Simulation summary

formula & system & method & remark & ΔE(triplet → singlet) excluding zero-point energy [eV] \\
\hline
gaseous IrF2Cl & name: chlorodifluoroiridium & ωB97M-V//ωB97X-D3(BJ) & the singlet is spin-contaminated, so the true gap is probably about twice this & 0.34 \\